| Crystal | System | Functional | Remark | ⁶⁷Zn quadrupole coupling constant (C_Q) [MHz] | EFG asymmetry parameter η |
|---|---|---|---|---|---|
| amorphous InGaZnO4 of low density (5.53 g/cm³) | Zn atom (bonded to 5 O; 3.67 Å from the defect) at interstitial H (charge +1; as a hydroxyl; nearest metals In at 2.6 Å, In at 2.6 Å, Zn at 2.8 Å, Ga at 3.0 Å and Ga at 3.0 Å) | DFT-r2SCAN | such values missed their lab check; a learned potential made the glass | -12.1 | 0.61 |